Crystal, System, Method, Remark, Stable charge state at the VBM of amorphous Al₂O₃ [e], "q(EF = E_CBM), a-Al₂O₃ [e]"
oxygen vacancy near the a-Al₂O₃/a-SiO₂ interface, "site in the amorphous SiO₂ film, 1.7 Å off interface 1, CN = 2 (Si)", HISS, one site in one model; shallow levels aren't counted, 2, 0.00